## cubic elemental silicon (Fd-3m), substitutional Ti on the Si site at a perfect screw dislocation, Burgers vector 1/2⟨110⟩, line along ⟨110⟩, core structure: glide set, reconstructed with a double period, one defect per 15.4 Å of line
DFT (r2SCAN) results
nearest-neighbor distance of Ti in bulk, q = 0: 2.50 angstrom
Löwdin atomic charge on Ti in the bulk (q = 0): 0.92 e
bulk defect relaxation volume (q = 0): 9.2 Å³